Simulation summary

Task: estimate the r²SCAN result for a (100)-oriented surface of MgTi5Cr6Ge6 (Amm2, No. 38).
Answer: surface energy per unit area 1.66 J/m2

Task: estimate the r²SCAN result for a (10-13)-oriented surface of hcp elemental iron (remark: perhaps lowered by a distortion).
Answer: surface energy per unit area 1.72 J/m2
Experimentally, Fe (phase not stated) has a mean surface energy of 2 J/m² (at elevated temperature).